Calculated properties

We ran LDA on tetragonal PbZnO2 (P4mm, No. 99) and found that its E_form is -1.19 eV per atom.